We ran r²SCAN on a Na-on-In substitution (Na_In) in zinc-blende InP (F-43m, cubic) (net spin 1 μB at charge -1 and 0 μB at charge -2) and found that its generalised configuration coordinate offset ΔQ between the -1 and -2 charge states is 2.95 amu^½ Å and its peak atomic displacement for the -1/-2 charge-state pair is 0.26 angstrom.

When a C monovacancy (V_C) in 3C-SiC (F-43m, cubic) (net spin 1 μB at charge +1 and 0 μB at charge 0) is calculated with r²SCAN, the generalised configuration coordinate offset ΔQ between the +1 and 0 charge states is 1.87 amu^½ Å and the peak atomic displacement for the +1/0 charge-state pair is 0.15 angstrom.

When a Sc-on-Ce substitution (Sc_Ce) in ceria (CeO₂) (net spin 1 μB at charge 0 and 0 μB at charge -1) is calculated with HSE06, the generalised configuration coordinate offset ΔQ between the 0 and -1 charge states is 3.46 amu^½ Å and the peak atomic displacement for the 0/-1 charge-state pair is 0.26 angstrom.

We ran r²SCAN on an Ir-on-Ga substitution (Ir_Ga) in beta-Ga₂O₃ (on the Ga site with 6 O neighbours at a mean 2.00 Å, net spin 1 μB at charge +1 and 0 μB at charge 0) and found that its generalised configuration coordinate offset ΔQ between the +1 and 0 charge states is 1.24 amu^½ Å and its peak atomic displacement for the +1/0 charge-state pair is 0.07 angstrom.

We ran HISS on a Cu-on-Y substitution (Cu_Y) in bixbyite Y₂O₃ (on the Y site with 6 O neighbours at a mean 2.28 Å, net spin 2 μB at charge 0 and 1 μB at charge -1, in a metastable form at charge 0) and found that its generalised configuration coordinate offset ΔQ between the 0 and -1 charge states is 2.82 amu^½ Å and its peak atomic displacement for the 0/-1 charge-state pair is 0.17 angstrom.

When the Cu-Sc pair (Cuᵢ–Sc_Hf) in monoclinic HfO₂ (P2₁/c, monoclinic) (net spin 0 μB at charge +2 and 1 μB at charge +1) is calculated with HISS, the generalised configuration coordinate offset ΔQ between the +2 and +1 charge states is 1.96 amu^½ Å and the peak atomic displacement for the +2/+1 charge-state pair is 0.11 angstrom.

We ran HSE06 on an N vacancy near the interface of Al2SiO5 on GaN(0001) (4.1 Å into the GaN from interface 1, the Ga face, (0001), of GaN against Al2SiO5, at a site bonded to 4 Ga) (remark: one site in one model; this method missed its lab check) and found that its mass-weighted structural difference between the equilibrium geometries in charge states +3 and +1 is 7.7 amu^½ Å.

We ran HSE06 on the H-C pair (Hᵢ–C_O) in alpha-Al₂O₃ (R-3c, rhombohedral) (net spin 1 μB at charge +2 and 0 μB at charge +1, in a metastable form at charge +2) (remark: one charge is never the lowest (negative U)) and found that its generalised configuration coordinate offset ΔQ between the +2 and +1 charge states is 1.82 amu^½ Å and its peak atomic displacement for the +2/+1 charge-state pair is 0.46 angstrom.